Ta3W4Mo (space group R3, No. 146), W_Ta (q = 0) center, 32-atom cell
functional: r²SCAN
mean radial displacement of the defect's first coordination shell (positive outward): -0.011 Å
greatest distance moved by any host atom: 0.034 Å